DFT results

DFT-HSE06 predicts that MgO6V2 (C2/m, #12) has a theoretical Eg of 4.04 eV.